Calculated properties

RhCl₃ on CO/Rh(111) at a precoverage of 9.9 CO/nm², 1.01 nm² cell / r²SCAN+rVV10//rev-vdW-DF2 (remark: the same calculation in rev-vdW-DF2 missed its lab check on clean surfaces; an adsorbed state may be short-lived; it may split as it lands; the slab's lower magnetic state isn't used) / ΔE_ads relative to the clean surface (positive = weaker adsorption): 2.85 eV
H₂O* on Mo(321) at an acac precoverage of 1.8 nm⁻², 1.67 nm² cell, acac: acetylacetonate / optB88-vdW//rev-vdW-DF2 (remark: the same calculation in rev-vdW-DF2 missed its lab check on clean surfaces; the layer has a lower arrangement that the search missed; the clean surface's cell may differ in width) / ΔE_ads relative to the clean surface (positive = weaker adsorption): 0.11 eV